{"formula": "BaGaAl", "sg": "Cm", "xc": "DFT-r2SCAN", "σ_abs/V for a small spherical nanoparticle in water at λ = 400–700 nm [μm²/μm³]": 13, "σ_abs/V for a small spherical nanoparticle in water at λ = 700–1350 nm [μm²/μm³]": 5.6}
{"formula": "AuBi4Mg10", "sg": "I4/m, tetragonal", "xc": "r²SCAN+rVV10", "σ_abs/V for a small spherical nanoparticle in water at λ = 400–700 nm [μm²/μm³]": 12, "σ_abs/V for a small spherical nanoparticle in water at λ = 700–1350 nm [μm²/μm³]": 2.9}
{"formula": "BiMg2Pd5", "sg": "Pbam, orthorhombic", "xc": "DFT-r2SCAN", "σ_abs/V for a small spherical nanoparticle in water at λ = 400–700 nm [μm²/μm³]": 19, "σ_abs/V for a small spherical nanoparticle in water at λ = 700–1350 nm [μm²/μm³]": 4.4}
{"formula": "NiIr5", "sg": "Cmmm", "xc": "DFT-r2SCAN", "σ_abs/V for a small spherical nanoparticle in water at λ = 400–700 nm [μm²/μm³]": 7.4, "σ_abs/V for a small spherical nanoparticle in water at λ = 700–1350 nm [μm²/μm³]": 1.8}
{"formula": "AgAu2In2MgY3", "sg": "Amm2, orthorhombic", "xc": "DFT-r2SCAN", "σ_abs/V for a small spherical nanoparticle in water at λ = 400–700 nm [μm²/μm³]": 18, "σ_abs/V for a small spherical nanoparticle in water at λ = 700–1350 nm [μm²/μm³]": 4.6}
{"formula": "Nb2W", "sg": "I4/mmm, tetragonal", "xc": "DFT-r2SCAN", "σ_abs/V for a small spherical nanoparticle in water at λ = 400–700 nm [μm²/μm³]": 11, "σ_abs/V for a small spherical nanoparticle in water at λ = 700–1350 nm [μm²/μm³]": 4.4}
{"formula": "La2AgAu", "sg": "Pmc21", "xc": "DFT-r2SCAN", "σ_abs/V for a small spherical nanoparticle in water at λ = 400–700 nm [μm²/μm³]": 26, "σ_abs/V for a small spherical nanoparticle in water at λ = 700–1350 nm [μm²/μm³]": 5.2}
{"formula": "AlNi4Si2", "sg": "P2_1/m, monoclinic", "xc": "DFT-r2SCAN", "σ_abs/V for a small spherical nanoparticle in water at λ = 400–700 nm [μm²/μm³]": 20, "σ_abs/V for a small spherical nanoparticle in water at λ = 700–1350 nm [μm²/μm³]": 5.8}
{"formula": "Ir3Si2Y", "sg": "P6/mmm, hexagonal", "xc": "DFT-r2SCAN", "σ_abs/V for a small spherical nanoparticle in water at λ = 400–700 nm [μm²/μm³]": 20, "σ_abs/V for a small spherical nanoparticle in water at λ = 700–1350 nm [μm²/μm³]": 3.5}
{"formula": "Sm3Ru2Ge4", "sg": "C2/m", "xc": "DFT-r2SCAN", "σ_abs/V for a small spherical nanoparticle in water at λ = 400–700 nm [μm²/μm³]": 15, "σ_abs/V for a small spherical nanoparticle in water at λ = 700–1350 nm [μm²/μm³]": 6.4}
{"formula": "Ti4GaC2P", "sg": "P-6m2", "xc": "DFT-r2SCAN", "σ_abs/V for a small spherical nanoparticle in water at λ = 400–700 nm [μm²/μm³]": 13, "σ_abs/V for a small spherical nanoparticle in water at λ = 700–1350 nm [μm²/μm³]": 5.8}
{"formula": "HfPd6Pt", "sg": "P4/mmm", "xc": "DFT-r2SCAN", "σ_abs/V for a small spherical nanoparticle in water at λ = 400–700 nm [μm²/μm³]": 12, "σ_abs/V for a small spherical nanoparticle in water at λ = 700–1350 nm [μm²/μm³]": 5.2}
{"formula": "InPa2Sb3", "sg": "P-4m2, tetragonal", "xc": "r²SCAN+rVV10", "σ_abs/V for a small spherical nanoparticle in water at λ = 400–700 nm [μm²/μm³]": 15, "σ_abs/V for a small spherical nanoparticle in water at λ = 700–1350 nm [μm²/μm³]": 4.6}
{"formula": "Au4Ca3Cu2", "sg": "C2/m, monoclinic", "xc": "DFT-r2SCAN", "σ_abs/V for a small spherical nanoparticle in water at λ = 400–700 nm [μm²/μm³]": 27, "σ_abs/V for a small spherical nanoparticle in water at λ = 700–1350 nm [μm²/μm³]": 8.2}
{"formula": "AuCa2Pd3Si4", "sg": "P-4m2, tetragonal", "xc": "DFT-r2SCAN", "σ_abs/V for a small spherical nanoparticle in water at λ = 400–700 nm [μm²/μm³]": 29, "σ_abs/V for a small spherical nanoparticle in water at λ = 700–1350 nm [μm²/μm³]": 6.0}
{"formula": "LaOs2", "sg": "P6_3/mmc, hexagonal", "xc": "DFT-r2SCAN", "σ_abs/V for a small spherical nanoparticle in water at λ = 400–700 nm [μm²/μm³]": 11, "σ_abs/V for a small spherical nanoparticle in water at λ = 700–1350 nm [μm²/μm³]": 3.2}
{"formula": "In4Mg", "sg": "P4/mmm, tetragonal", "xc": "DFT-r2SCAN", "σ_abs/V for a small spherical nanoparticle in water at λ = 400–700 nm [μm²/μm³]": 3.5, "σ_abs/V for a small spherical nanoparticle in water at λ = 700–1350 nm [μm²/μm³]": 0.78}
{"formula": "AlCu4Ga3Sc2", "sg": "P-4m2, tetragonal", "xc": "DFT-r2SCAN", "σ_abs/V for a small spherical nanoparticle in water at λ = 400–700 nm [μm²/μm³]": 19, "σ_abs/V for a small spherical nanoparticle in water at λ = 700–1350 nm [μm²/μm³]": 5.4}
{"formula": "BiLaPd", "sg": "P6_3/mmc, hexagonal", "xc": "r²SCAN+rVV10", "σ_abs/V for a small spherical nanoparticle in water at λ = 400–700 nm [μm²/μm³]": 13, "σ_abs/V for a small spherical nanoparticle in water at λ = 700–1350 nm [μm²/μm³]": 3.0}
{"formula": "MgRh2Sn4", "sg": "R-3m", "xc": "DFT-r2SCAN", "σ_abs/V for a small spherical nanoparticle in water at λ = 400–700 nm [μm²/μm³]": 20, "σ_abs/V for a small spherical nanoparticle in water at λ = 700–1350 nm [μm²/μm³]": 5.6}
{"formula": "SSc2Se", "sg": "R-3m, rhombohedral", "xc": "DFT-r2SCAN", "σ_abs/V for a small spherical nanoparticle in water at λ = 400–700 nm [μm²/μm³]": 38, "σ_abs/V for a small spherical nanoparticle in water at λ = 700–1350 nm [μm²/μm³]": 7.0}
{"formula": "K3Hg11", "sg": "Immm", "xc": "DFT-r2SCAN", "σ_abs/V for a small spherical nanoparticle in water at λ = 400–700 nm [μm²/μm³]": 17, "σ_abs/V for a small spherical nanoparticle in water at λ = 700–1350 nm [μm²/μm³]": 8.5}
{"formula": "V8N", "sg": "P42/mnm", "xc": "DFT-r2SCAN", "σ_abs/V for a small spherical nanoparticle in water at λ = 400–700 nm [μm²/μm³]": 10, "σ_abs/V for a small spherical nanoparticle in water at λ = 700–1350 nm [μm²/μm³]": 4.2}
{"formula": "SbSn3Te2", "sg": "Immm, orthorhombic", "xc": "r²SCAN+rVV10", "σ_abs/V for a small spherical nanoparticle in water at λ = 400–700 nm [μm²/μm³]": 7.9, "σ_abs/V for a small spherical nanoparticle in water at λ = 700–1350 nm [μm²/μm³]": 2.2}